Computed values

PET-OMat-S (machine-learned potential) run on Ga2SSe2 (I41md) finished: formation enthalpy = -0.60 eV/atom
r2SCAN-L run on Re3Ti5 (P4/mmm, tetragonal) finished: formation enthalpy = -0.34 eV/atom
PET-OMAD-S (machine-learned potential) run on Zn2Zr (P63/mmc, hexagonal) finished: formation enthalpy = -0.26 eV/atom [expt.: Zn2Zr (Fd-3m): formation enthalpy = -148 kJ/mol (298 K)]
DFT (PBEsol) run on WCu5 (C2/m) finished: formation enthalpy = 0.35 eV/atom
DFT (PBEsol) run on Na2LiTlI4 (Cmmm) finished: formation enthalpy = -1.22 eV/atom
r2SCAN+rVV10 run on ordered Hg0.2Zn0.8S0.4Te0.6 (R3m, rhombohedral) (remark: doubtful: it includes the strain energy of another functional's geometry) finished: formation enthalpy = -0.54 eV/atom
DFT (r2SCAN) run on Ba2SrSb2AsP3 (Cm) finished: formation enthalpy = -0.77 eV/atom
hybrid DFT (HSE06) run on Rb2NaP (P63/mmc) finished: formation enthalpy = -0.25 eV/atom
mBEEF run on Ni2TaZr3 (Fmm2, orthorhombic) (remark: doubtful: it includes the strain energy of another functional's geometry) finished: formation enthalpy = -0.28 eV/atom
PET-MAD-S 1.6+D3(BJ) (machine-learned potential) run on CdCuAgSiS4 (I-4, tetragonal) finished: formation enthalpy = -0.65 eV/atom
PET-MAD-S 1.6 (machine-learned potential) run on TiHf2Se4S2 (P-1, triclinic) (remark: doubtful: it includes the strain energy of another functional's geometry) finished: formation enthalpy = -1.54 eV/atom
hybrid DFT (HSE06) run on AuPd2V (P4/mmm, tetragonal) finished: formation enthalpy = -0.22 eV/atom
TPSS run on ordered TiIn0.5Al1.5 (Cmmm, orthorhombic) (remark: doubtful: it includes the strain energy of another functional's geometry) finished: formation enthalpy = -0.32 eV/atom
vdW-DF3-opt2 run on Pb2TeI2 (R-3m) finished: formation enthalpy = -0.72 eV/atom
AM05 run on In2B2AsBi3 (C2) (remark: doubtful: it includes the strain energy of another functional's geometry) finished: formation enthalpy = 0.41 eV/atom
DFT (r2SCAN) run on LiMgPtSb (F-43m) finished: formation enthalpy = -0.66 eV/atom